Simulation summary

With CCSD(T)//ωB97X-D3(BJ), we obtain for gas-phase negative ion formation via e⁻ + GaFBr2 → GaFBr + Br⁻ (remark: not checked against measurements) a thermochemical onset at 0 K of 0.29 eV.

With scalar-relativistic CCSD(T), we obtain for a two-atom system of uncharged Ne and Zn in free space (lowest electronic state found, head-on collision, by centre-of-mass energy) (remark: not checked against measurements) a closest-approach distance at 1000 eV of 0.4181 angstrom and a closest-approach distance at 3000 eV of 0.2742 angstrom.

Calculations on a C atom (in C5H4; bonded to H and 2 C, and to 2 Mo of the surface; one of 2 alike) of the adsorbed product of the step C5H5* → C5H4* + H* (earlier: Cp is adsorbed alone) on adsorbate-free Mo (110) facet (coverage 0.89 per nm²) with r²SCAN+rVV10 (remark: the product may have lower forms) yield a length of the C–H bond of 1.11 angstrom, a minimum C–C bond length of 1.44 angstrom, a largest bond length d(C–C) of 1.45 angstrom, a minimum C–Mo bond distance to the substrate of 2.28 angstrom, a distance from C to the farthest surface Mo atom bonded to it of 2.46 angstrom and a vertical distance above the highest heavy atom of the adsorbate-free surface of 2.0 angstrom.

Calculations on the reaction SiCl2CH3* → SiClCH3* + Cl* on Si-terminated TaSi2(10-12) with harmonic transition-state theory on r²SCAN+rVV10//rev-vdW-DF2 (remark: the same calculation in rev-vdW-DF2 missed its lab check on barriers) yield a log10(k1/s⁻¹), forward step, T = 200 °C of 10.3, a log10(k1/s⁻¹), forward step, T = 300 °C of 10.7, a log10(k1/s⁻¹), forward step, T = 400 °C of 10.9 and a log10 of the reverse rate constant in s⁻¹ at 300 °C, per site at unit coverages of 7.3.

Calculations on gaseous MgF(NH2) (name: amidofluoromagnesium) with ωB97M-V without VV10//ωB97X-D3(BJ) (remark: not checked against measurements) yield a mean electronic polarisability at zero frequency of 4.61 Å3.

Calculations on HfPdSi (space group #62) (r2SCAN structure, axes b < a < c) with LAK + Boltzmann transport with a constant mean free path (remark: the same calculation in r2SCAN missed its lab check; its Fermi surface is small, so slight doping could change this greatly; the mean Hall coefficient's sign depends on the scattering that is assumed) yield an apparent Hall density at T = 295 K based on the magnitude of the average RH of 0.188 ×10²² cm⁻³ and a Hall mobility μH at 295 K per nanometer of mean free path of 1.98 cm2/V·s.

Calculations on the 180° domain wall on (10-10) in wurtzite AlN (the zigzag inversion boundary IDB*, at +3% biaxial strain across the polar axis) with LDA on r²SCAN+rVV10 geometries (remark: not checked against measurements) yield a domain wall energy density of 224.5 mJ/m² and an energy barrier for domain-wall motion by one step, per unit area of 360.8 mJ/m².

With ωB97M-V//r²SCAN+rVV10, we obtain for the reaction O-H* + Hf(MeCp)2Me(OMe) → O-Hf(MeCp)2Me* + MeOH (Hf(MeCp)2Me(OMe) = methoxo(methyl)bis(methylcyclopentadienyl)hafnium) at a full inhibitor layer of bis(dimethylamino)dimethylsilane (bound by SiMe2(NMe2)2 + H* → SiC4H12N* + C2H7N; 1.7 per nm²), less one molecule per cell, on amorphous HfO2 with 6.7 OH per nm² (1.19 nm² cell) (remark: not checked against measurements; a spectator ligand has slipped on or left its metal; one patch of a glass that a learned potential made) an energy change of reaction from isolated reactants to adsorbed products of -0.56 eV.

With DFT (r2SCAN), we obtain for CoSi2 (space group #225) (fluorite-type structure, in biaxial tension in (111), equal strains in the plane, free along its normal) (remark: past the first instability in r2SCAN) a strain along the plane normal under 18% biaxial strain of -6.8 %, a strain along the plane normal under 20% biaxial strain of -7.5 %, a strain along the plane normal under 22% biaxial strain of -8.3 % and a strain along the plane normal under 24% biaxial strain of -9.1 %.

With RPBE//r²SCAN+rVV10, we obtain for HBr-adsorbed anatase TiO2(101) (1.7 HBr/nm², initially bare) (1.16 nm² cell) a ΔE_vac vs. the unmodified surface (referenced to the potential deep in the slab) of 0.58 eV.

With PBE0-D3(BJ)//ωB97X-D3(BJ), we obtain for gaseous AlCl3(NMe3) (name: trichloro(trimethylamine)aluminium) (remark: not checked against measurements) a vertical ionization potential of 10.25 eV, an AIE (cation is a loosely bound fragment complex) of 9.13 eV, an EA (adiabatic, anion made up of loosely associated fragments) of 0.26 eV and a vertical detachment energy (VDE) of the anion as a loosely bound fragment complex of 3.79 eV.

With HSE06 on r²SCAN geometries, we obtain for an In atom (neighbours O at 2.05, 2.10, 2.15, 2.18 and 2.26 Å; nearest metal Zn at 3.06 Å; 5.45 Å from the defect) at an O vacancy (charge +1; the missing O was bonded to 3 Zn; nearest metals Zn at 1.9 Å, Zn at 1.9 Å, Zn at 2.5 Å, Zn at 3.0 Å and Zn at 3.0 Å) in amorphous In-Ga-Zn-O (In:Ga:Zn = 1:1:4) (remark: a learned potential made the glass; it may ionize in a larger cell; this form is never the stable one in HSE06) a s-orbital spin population in the atom's PAW sphere of 0.005 electrons, a l = 1 projected spin population in the atom's PAW augmentation sphere of 0.002 electrons and a spin-up minus spin-down d occupation in the atom's PAW sphere of 0.000 electrons.